DFT (r2SCAN) predicts that a NaBaP(10-10) slab [#189] (d_slab = 20.4 Å) has an ionisation energy of 2.34 eV. PET-MAD-S 1.6 (machine-learned potential) predicts that a Rb2PdAgF6(100) slab [#139] (d_slab = 6.1 Å) has a specific surface energy of 0.45 J/m^2. DFT (PBE) predicts that HfTiNbN3 [#44] (remark: doubtful: it includes the strain energy of another functional's geometry) has a heat of formation of -1.60 eV/atom. DFT (PBEsol) gives a CuPt-type InGaP2(11-20) slab (d_slab = 4.0 Å) a CBM depth below vacuum of 3.74 eV. hybrid DFT (HSE06) gives the (110) surface of tetragonal GeS2 [I-42d] (5.9 Å film) a theoretical minimum vertical band gap of 3.068 eV. r2SCAN+rVV10 gives a CaAg(100) slab [#63] (d_slab = 6.2 Å) a density of states within about 0.2 eV of the Fermi energy of 0.620 states/eV per atom. DFT (PBEsol) predicts that a WMo3(010) slab [#65] (d_slab = 8.9 Å) (remark: doubtful: it includes the strain energy of another functional's geometry) has a specific surface energy of 3.28 J/m^2. rSCAN predicts that a two-dimensional structure of MoSeTe [#186] (thickness of 3 layers) (remark: doubtful) has an ionisation energy of 5.74 eV. hybrid DFT (HSE06) predicts that a LiBiI4(110) slab [#74] (d_slab = 6.3 Å) (remark: doubtful: differences from other cells or methods may come from unequal k-meshes, smearings or other settings) has a theoretical E_gap of 3.03 eV. PBE0+D3(BJ) gives a Hf2N2O(100) slab [#12] (d_slab = 11.1 Å) a theoretical E_gap of 3.66 eV. DFT (LDA) gives a Si_C^0 center in Si2CGe [#156] (supercell size: 36 atoms, reference: pure elements) a ΔEf of -0.70 eV. MACE-MPA-0 (machine-learned potential) gives a Ge_Al center in Ga3AlN4 [#6] (1/4 substitution) a substitution energy E_sub of 2.87 eV. PET-OMat-S (machine-learned potential) gives a BaNCSCl(010) slab [#11] (d_slab = 6.9 Å) a specific surface energy of 0.27 J/m^2. HSEsol gives a V_O^0 center (4-fold site) in SnSiO4 [#65] (24 atoms/cell) a theoretical largest gap near EF of 3.392 eV and a theoretical E_gap (HOMO-LUMO) of 3.392 eV. WC predicts that a LuScSbBi(11-20) slab [#160] (d_slab = 4.3 Å) has a CBM depth below vacuum of 3.82 eV. DFT (PBE) gives a neutral Li interstitial in CdZn5O6 [P3m1] (36-atom cell, from the pure elements) a ΔEf of -0.46 eV. DFT (PBE) gives BiScSb2Se2Te4 [Pm] a heat of formation of -0.49 eV/atom. DFT (PBE) gives a Mg_Zn^0 center in MgZn4O5 [#82] (supercell size: 30 atoms, reference: pure elements) (remark: doubtful: it includes the strain energy of another functional's geometry) a ΔEf of -2.25 eV. DFT (PBEsol) gives Sb substituting for Te in a sheet of WTe2 (under +1% of biaxial strain in its plane, 12.5% Sb) (remark: doubtful) an E_vac − EF of 4.74 eV. DFT (PBEsol) gives a chalcopyrite AgGaTe2(110) slab (d_slab = 8.9 Å) a CBM depth below vacuum of 3.95 eV. DFT (LDA) gives a two-dimensional structure of InS [#194] (1L) (remark: doubtful: it includes the strain energy of another functional's geometry) a heat of formation of -0.57 eV/atom. DFT (PBEsol) predicts that a Mg_Mn center in crednerite CuMnO2 (1/9 substitution) (remark: not the ground state) has an a of 5.415 angstrom, a lattice constant b of 2.904 angstrom, a lattice parameter c of 5.839 angstrom, a mean distance between the dopant and its 4 nearest neighbours of 2.037 angstrom and a relative change in volume per atom of -1.659 %. DFT (LDA) gives Hg2In3GaSe8 [C2] (remark: doubtful: it includes the strain energy of another functional's geometry) a mixing energy relative to HgIn2Se4 and HgGa2Se4 in the I-4 structure of 3.428 meV atom⁻¹. PBE+D3(BJ) predicts that Li2HgI4 [P-42m] has a conduction-band effective mass of 0.23 m_0.